## cubic CdS(110) with a cubic ZnTe(110) overlayer
r²SCAN+rVV10 with dielectric-dependent hybrid r²SCAN band edges results
remark: this method missed its lab check
conduction offset (film less substrate): 1.15 eV

## N impurity on the O site at the Au(001)/β-Ga2O3(100) interface, 2.83×10¹⁴/cm²
HSE06 hybrid DFT results
remark: an idealized interface; the same calculation in r2SCAN failed its lab check on Si and Ge
electron barrier: 1.17 eV
hole barrier: 3.01 eV

## ScP on α-Ga2O3(0001)
r²SCAN with HSE06 band edges results
remark: this method failed its lab check
electron barrier: 0.13 eV
hole barrier: 4.49 eV

## Au on amorphous ZrO2
r²SCAN with HSE06 band edges results
remark: a learned potential made the glass; doubtful
hole barrier: 3.007 eV